Computed values

r2SCAN run on Cu2RuY3 in P4/mmm finished: reflectivity (450 nm) = 45 %, reflectivity (550 nm) = 52 %, reflectivity (633 nm) = 53 %, reflectivity (650 nm) = 53 %
r2SCAN run on Pd3CoLa2Ge4 in P4mm finished: reflectivity (450 nm) = 43 %, reflectivity (550 nm) = 43 %, reflectivity (633 nm) = 47 %, reflectivity (650 nm) = 48 %
r2SCAN run on NbNiSi in Pnma finished: reflectivity (450 nm) = 49 %, reflectivity (550 nm) = 51 %, reflectivity (633 nm) = 51 %, reflectivity (650 nm) = 51 %
r2SCAN+rVV10 run on Ti2SbSe6 in C2/m finished: reflectivity (450 nm) = 31 %, reflectivity (550 nm) = 29 %, reflectivity (633 nm) = 34 %, reflectivity (650 nm) = 34 %